{"formula": "Hf3O8Zr", "sg": "P-1", "xc": "revTPSS", "remark": "doubtful: it includes the strain energy of another functional's geometry", "total-energy difference E − E(ordered I-42m) [meV atom⁻¹]": -0.236}
{"formula": "Al2BiLaO6", "sg": "P4_2/mcm", "xc": "PBE+D3", "remark": "doubtful: it includes the strain energy of another functional's geometry", "total-energy difference E − E(ordered I-42m) [meV atom⁻¹]": 0.943}
{"formula": "BaPbRu2O6", "sg": "P42/mcm", "xc": "LAK", "remark": "doubtful: it includes the strain energy of another functional's geometry", "total-energy difference E − E(ordered I-42m) [meV atom⁻¹]": 6.047}
{"formula": "Ag2NaPS4", "sg": "I-4", "xc": "PBE+D4", "total-energy difference E − E(ordered I-42m) [meV atom⁻¹]": 46.94}
{"formula": "CdIn2Se4", "sg": "Ama2", "xc": "DFT (r2SCAN)", "remark": "doubtful: it includes the strain energy of another functional's geometry", "total-energy difference E − E(ordered I-42m) [meV atom⁻¹]": 15.44}